DFT results

Calculations on ScNbO₄ (scandium orthoniobate) (C2/m, monoclinic) with LDA (remark: doubtful: it includes the strain energy of another functional's geometry) yield an E_f of -3.47 eV/atom. Calculations on the (100) surface of In2TiO3 (Pnma) (12.0 Å film) with GGA-PBEsol yield an E_surf of 0.35 J m⁻². With r²SCAN+D3(BJ), we obtain for a sheet of Nb2CSTe (P3m1) (3 layers) a nearest-neighbor distance averaged over all atoms of 2.407 Å, a vertical height h between the lowest and highest atoms of 24.25 Å and a mean interlayer spacing ⟨d⟩ of 9.138 Å. Calculations on Ac1 Cl4 Cs1 (Fd3̄m, cubic) with HSE yield an E_f of -2.44 eV/atom. With r²SCAN, we obtain for a nickel atom occupying an aluminum lattice site (Ni_Al) in Ag7 Al1 (P4/mmm, tetragonal) (1 in 4) (remark: doubtful) a substitution energy E_sub of 0.89 eV. Calculations on VMoO5 (Cm) with r²SCAN yield a density of states within about 0.2 eV of the Fermi energy of 0.172 states/eV per atom. With r²SCAN, we obtain for RuO3 (P6322) a cell parameter a of 4.722 Å, a c lattice constant of 4.340 Å, a ρ of 5.907 g/cm^3, a nearest-neighbor distance averaged over all atoms of 1.880 Å and a minimum interatomic distance of 1.880 Å. With HSE, we obtain for Hf1 Sb2 Ta1 (P2₁, monoclinic) a mean atomic volume of 20.7 Å³ per atom. Calculations on the (11-20) surface of AuCu5Sn6 (P-31m) (3.6 Å film) with r²SCAN yield a nearest-neighbor distance averaged over all atoms of 2.566 Å, a slab thickness between the outermost nuclei of 1.836 Å and a minimum interatomic distance of 2.561 Å. Calculations on the (001) facet of B1 Ni2 Pd1 (Cmcm, orthorhombic) (10.0 Å film) with HSE yield a work function of 4.06 eV. With PET-OMat-S (machine-learned potential), we obtain for Hf1 Mo1 Si4 Ti4 (P4/m, tetragonal) a compression modulus of 153 GPa. With TASK, we obtain for a (110) slab of C1 V2 (about 7 Å thick, with Mo for the outermost V) a density of states within about 0.2 eV of the Fermi energy of 0.850 states/eV per atom. Calculations on the (110) facet of Mo2 Nb1 W1 (F4̄3m, cubic) (4.5 Å film) with MS-PBEl yield a work function of 4.26 eV. Calculations on As substituting for Ag in AgNCO (P21/m) (1 in 8) with r²SCAN+rVV10 yield a substitution energy E_sub of 1.90 eV. Calculations on a neutral missing zinc atom (v_Zn) (site 3 of 5) in Cd2 Mg1 O8 Zn5 (Pm, monoclinic) (32-atom cell) with HSE yield a theoretical largest gap near EF of 0.718 eV, a theoretical HOMO-LUMO energy gap ΔEHL of 0.596 eV, a cell spin magnetic moment of 2 μ_B and a maximum atom-resolved spin moment of 0.574 μ_B. Calculations on Nb2 Pt3 S8 Se2 (P3̄m1, trigonal) with optB88-vdW yield a density of states within about 0.4 eV of the Fermi energy of 0.327 states/eV per atom.